DFT results

[r2SCAN + SOC] Tl3VSe2S2 in Fmm2, orthorhombic: valence-band spin splitting = 8 meV, valence-band spin-splitting coefficient α = 0.24 eV Å, spin-splitting energy ΔE (CB) = 2 meV, k-linear conduction-band spin-splitting coefficient = 0.07 eV Å
[r2SCAN] Sc2ON in C2/c, monoclinic: shortest Sc–N distance = 2.19 angstrom, shortest Sc–O distance = 2.24 angstrom
[r2SCAN] MnFe6Ge6 in Immm, orthorhombic: partial DOS of Mn 3d states at EF per eV and Mn atom = 0.28, partial DOS of Fe 3d states at EF per eV and Fe atom = 0.52, partial DOS of Ge 4s states at EF per eV and Ge atom = 0.065, partial DOS of Ge 4p states at EF per eV and Ge atom = 0.18
[r2SCAN] La2MgAg2 in P4/mbm, tetragonal: density of states at the Fermi energy = 1.01 per eV per atom
[r2SCAN] ScMg2In4 in Cmmm, orthorhombic: small-sphere absorption in water over the 400–700 nm range = 15 μm²/μm³, small-sphere absorption in water over the 700–1350 nm range = 3.7 μm²/μm³
[r2SCAN+rVV10] FrRbAg2Po2 in P-3m1, trigonal: mean atoms-in-molecules (AIM) basin volume for Fr = 44.9 Å^3, mean atoms-in-molecules (AIM) basin volume for Rb = 28.9 Å^3, mean atoms-in-molecules (AIM) basin volume for Ag = 29.6 Å^3, mean atoms-in-molecules (AIM) basin volume for Po = 47.4 Å^3
[r2SCAN] LaCu2Zn5 in Immm, orthorhombic: heat of formation = -0.23 eV per atom
[r2SCAN] Y13In2 in P-1, triclinic: mean atoms-in-molecules (AIM) basin volume for Y = 29.5 Å^3, mean atoms-in-molecules (AIM) basin volume for In = 45.1 Å^3
[r2SCAN] beta-LiErO2: lithium electric field gradient (Vzz) = 0.34 ×10²¹ V/m², asymmetry parameter of the electric field gradient at Li = 0.98, magnitude of the Li quadrupole coupling constant = 0.330 MHz, highest NQR transition frequency for Li = 0.190 MHz
[r2SCAN] Sc2FeRh5B2 in P4/mbm, tetragonal: ωp = 2.52 eV, vF,rms = 3.34 ×10⁵ m/s, interconnect figure of merit ρλ = 30.6 ×10⁻¹⁶ Ω m², min. plasma freq. = 1.74 eV, Drude plasma energy (maximum over directions) = 3.60 eV, figure of merit ρλ along the optimal transport axis = 16.0 ×10⁻¹⁶ Ω m²
[r2SCAN+rVV10] Hg2GaCl in P21/m, monoclinic: partial DOS of Hg 5d states at EF per eV and Hg atom = 0.003, partial DOS of Ga 4s states at EF per eV and Ga atom = 0.014, partial DOS of Ga 4p states at EF per eV and Ga atom = 0.059, partial DOS of Cl 3p states at EF per eV and Cl atom = 0.021
[r2SCAN] ScTaPt4 in C2/m, monoclinic: N(EF) with SOC = 0.52 per eV per atom, E_coh with spin-orbit coupling = 6.24 eV per atom
[r2SCAN+rVV10] TiH2Te2 in C2/m: λ at the reflectance dip = 630 nm, reflectance at the dip = 20 %
[r2SCAN+rVV10] Pb2Hf3S8 in C2/m, monoclinic: average net Bader charge per Pb atom = 1.18 e, average net Bader charge per Hf atom = 2.25 e, average net Bader charge per S atom = -1.14 e
[r2SCAN] Cu2NiPS4 in I-4, tetragonal: pressure coefficient of the band gap dE_g/dP = -18.1 meV/GPa, calculated bandgap volume deformation potential αV = 1.59 eV, calculated direct-gap volume deformation potential aV = 1.24 eV, d ln μ/d ln V of the magnetic moment μ = 0.76, bulk modulus −V(∂P/∂V) = 87.5 GPa
[r2SCAN] Ba6Ag5Au in Cmmm, orthorhombic: density of states at the Fermi energy = 0.93 per eV per atom